DFT results

When Sn(NMe2)4 adsorbed on hydroxylated monoclinic HfO2(-111), with 2.3 terminal OH, 2.3 bridging OH and 2.3 H2O per nm² (coverage 0.76 per nm², reacted: SnC8H25N4 (with H from the surface, on Hf and O)) is calculated with rev-vdW-DF2//r²SCAN+rVV10 (remark: not checked against measurements; other products may be lower), the energy of reactive adsorption from the gas phase, negative for exothermic adsorption is -2.22 eV.
We ran HSE06 on r²SCAN geometries on a Zn atom (bonded to 4 O; 3.36 Å from the defect) at an O vacancy holding one H (charge -1; as H on metal; the missing O was bonded to 1 Ga and 2 Zn; nearest metals Ga at 1.6 Å, Zn at 2.4 Å, Zn at 2.8 Å, Zn at 3.3 Å and Ga at 3.3 Å) in amorphous InGaZnO4 of low density (5.53 g/cm³) (remark: such values missed their lab check; a learned potential made the glass; metals trap two of the electrons, and in HSE06 such forms are almost never as stable as charge +1) and found that its zinc-67 quadrupolar coupling C_Q is -28.5 MHz.
We ran ωB97M-V//ωB97X-D3(BJ) on gaseous AlF2Br (name: bromodifluoroaluminium) and found that its ionisation energy (vertical) is 11.74 eV and its adiabatic ionization energy is 11.22 eV.
When the Cd(Si) defect in β-Si3N4 (spin magnetic moments of 1 and 2 μB in charge states +1 and 0, respectively) is calculated with HSE06 + one-dimensional multiphonon theory (remark: the spin is unsure; a lower electronic state was found; one vibration describes it poorly; other routes probably dominate; such values missed their lab check badly, and real capture can be far faster), the electron capture cross-section σn at 300 K via direct multiphonon emission, defect charge q = +1 before capture is 7e-20 cm², the electron capture cross-section σn at 150 K via direct multiphonon emission, defect charge q = +1 before capture is 1.1e-19 cm², the electron capture cross-section σn at 450 K via direct multiphonon emission, defect charge q = +1 before capture is 7.6e-20 cm², the direct multiphonon electron capture coefficient at 300 K for the defect in charge state +1 is 9.6e-13 cm³/s and the thermal activation energy of σn near 300 K, electron capture at q = +1 is 0.00 eV.
When an O atom (bonded to 1 Ga and 3 Zn; 2.70 Å from the defect) at an O vacancy (charge 0; the missing O was bonded to 1 In, 1 Ga and 2 Zn; nearest metals Ga at 1.6 Å, Zn at 1.7 Å, In at 2.4 Å, Zn at 2.6 Å and Zn at 3.3 Å) in In-Ga-Zn oxide (amorphous, 1:1:4 metal atomic ratio) is calculated with r²SCAN (remark: not checked against measurements; a learned potential made the glass; with the core hole its sign may differ), the initial-state ΔBE(O 1s) vs. the O mean in the defect-free film is 0.00 eV and the initial-state ΔBE(O 1s) vs. the same atom without the defect is -0.04 eV.
When a freestanding 3.07-nm-thick (111)-oriented thin film of CoSi2 [Fm-3m] (30 atomic layers, Si termination top and bottom, bulk-truncated d12(Si–Co) = 0.77 Å, ordered F adatoms (8.2 nm⁻²) on the top face only, 300 K, I ∥ [10-1]) is calculated with r²SCAN (remark: not checked against measurements), the ballistic conductance per unit width at E − EF = -0.2 eV is 30.8 G₀/nm, the ballistic conductance per unit width at E − EF = -0.1 eV is 30.2 G₀/nm, the ballistic conductance per unit width at E − EF = +0.1 eV is 26.5 G₀/nm and the ballistic conductance per unit width at E − EF = +0.2 eV is 23.9 G₀/nm.
We ran ωB97M-V//r²SCAN+rVV10 on SiH2Cl2 on fluorinated wurtzite ZnO(10-10) with 11.9 F/nm² (molecularly adsorbed at 0.75 per nm²) (remark: not checked against measurements; the surface is metastable, as it has a lower form; at best metastable, as a reacted form is lower in r2SCAN+rVV10) and found that its Ead (negative values indicate attraction to the surface) is -0.54 eV.
When the gas-phase reaction Zr(CH3O)(MeCp)2(CH3) → Zr(MeCp)2(CH3) + CH3O is calculated with a collision-limit estimate on r²SCAN-D4//PBE0-D3(BJ) with Lindemann falloff (remark: not checked against measurements), the decadic logarithm of the maximum rate coefficient in s⁻¹ at 300 °C in 100 Pa of N2 is -17.5.
When near-interface V_O in a HfO2/SiO2/Si(001) heterostructure (2.2 Å into the amorphous SiO2 from interface 4, the lower (001) face of Si against SiO2, at a site bonded to 2 Si, Fermi level at the VBM of Si, against O2 molecules) is calculated with HSE06 (remark: one site in one model; not checked against measurements), the formation energy, charge state +1 is 5.55 eV and the formation energy, charge state 0 is 5.13 eV.
We ran PBEsol on Al-doped anatase TiO2 with 2 Al substituting for Ti and 1 oxygen vacancy per 8 formula units (lowest arrangement found, (101) film at +2% biaxial strain, space group P-1, the ideal anatase cell's axes, single domain at 0 K and fixed strain) (remark: the same calculation in r2SCAN+rVV10 missed its lab check; for one orientation of the dopants) and found that its lowest principal static k-value is 14.6, its intermediate principal static dielectric constant is 19.3 and its largest principal zero-frequency dielectric constant is 24.6.
When gaseous MoMeF2 (name: difluoro(methyl)molybdenum) is calculated with r²SCAN-D4//ωB97X-D3(BJ) (remark: the doublet is spin-contaminated, so the true gap may differ much), the electronic energy difference E(doublet) − E(quartet) is 0.50 eV.
We ran detailed balance with unit sticking on r²SCAN+rVV10//rev-vdW-DF2 on CHCOH adsorbed on the Co (0001) facet (remark: the same calculation in rev-vdW-DF2 missed its lab check on binding energies) and found that its log10 k_des (s⁻¹) at 200 °C is -18.4, its log10 k_des (s⁻¹) at 300 °C is -12.1 and its log10 k_des (s⁻¹) at 400 °C is -7.7.